DFT results

PET-OMat-S (machine-learned potential) gives FeRhAsBi in P3m1 (remark: not the ground state) an elastic constant C44 of 40.20 GPa, a Poisson's ratio (Voigt–Reuss–Hill average) of 0.317, a longitudinal wave speed cL in a polycrystal of 3.347 km s⁻¹, a transverse elastic wave velocity in the polycrystal of 1.732 km s⁻¹ and an elastic-constant Debye temperature TD of 217.5 K.